First-principles data

formula  space group  case  method  remark  result
sulvanite Cu3NbS4  -  -  PBE  -  bulk modulus 40 GPa
tetragonal Ta2SiN  P4/mmm  -  PET-OMat-S (machine-learned potential)  -  cell volume per atom 14.0 A^3/atom
Ca2Ta2O7  Fd-3m  -  revPBE  doubtful: it includes the strain energy of another functional's geometry  ΔHf -2.99 eV/atom
monoclinic C2Si3  Cm  [100] axis strained uniaxially by -2.4%  revPBE  -  near-Fermi-level density of states (DOS, window half-width ≈ 0.2 eV) 0.116 states/eV per atom